At the r2SCAN+rVV10 level, the reaction [S]* + Hf(OtBu)4 → OtBu* + [S]Hf(OtBu)3* (Hf(OtBu)4 = tetrakis(tert-butoxo)hafnium) at a full inhibitor layer of butanethiol (bound by BuSH → C4H9* + S* + ½ H2; 2.7 per nm²), less one molecule per cell, on bare W(110) surface (1.48 nm² supercell) (remark: not checked against measurements; the separated products may be too high) shows a reaction energy from the separated reactants to the separated products of 3.44 eV.